First-principles data

Task: estimate the r2SCAN, harmonic result for ScPdSn (space group P-62c) (element: Sn).
Answer: root-mean-square displacement of Sn along one axis at 298 K by r2SCAN 0.086 Å